DFT results

| crystal | symmetry | system | method | result | measured |
|---|---|---|---|---|---|
| rhombohedral MgZnSe2 | R3m, rhombohedral | +0.5% uniaxial strain along [11-20] | GGA-PBEsol | avg. transverse strain εT -0.161 % | - |
| orthorhombic MnFe2Ni9 | Cmmm, orthorhombic | - | GGA-PBE | electronic DOS in a window of about ±0.4 eV centered on the Fermi energy 0.791 states/eV per atom; spin polarization near EF -34.66 %; largest local spin magnetic moment μ_spin 3.192 μB | - |
| monoclinic HfTi3O8 | C2/m, monoclinic | -3% uniaxial strain along [010] | GGA-PBE | conduction-band effective mass 0.76 mₑ | - |
| orthorhombic Ge3SiO8 | Pmm2, orthorhombic | - | HSE06+D3(BJ) | calculated band gap Eg 4.36 eV | - |
| Pb2SnSe4 | Ama2 | - | MACE-MPA-0 (machine-learned potential) | average volume per atom 31.1 Å³/atom | - |
| tetragonal Ba3ZrSn2O9 | P4/mmm, tetragonal | - | MACE-MPA-0 (machine-learned potential) | minimum optical phonon frequency ω_min at the Γ point (imaginary modes negative) 69.02 cm-1 | - |
| tetragonal tin disulfide (SnS2) | I-42d, tetragonal | - | DFT-LDA | theoretical density 4.023 g/cm3; mean NN distance 2.401 Å; a 5.377 Å; lattice parameter c 10.44 Å; ⟨d⟩ from the Sn site to its 4 NNs 2.401 Å | SnS2 (berndtite, P-3m1): density = 4.5 g/cm³ (synthetic) |
| rhombohedral BaAl2SnO6 | R32, rhombohedral | at 7.5 GPa | GGA-PBEsol | a 5.287 Å; lattice parameter c 13.14 Å; theoretical density 6.361 g/cm3; mean NN distance 1.978 Å; shortest O–X distance (X in the first shell) 1.838 Å; longest O bond length in the first coordination shell 2.054 Å | - |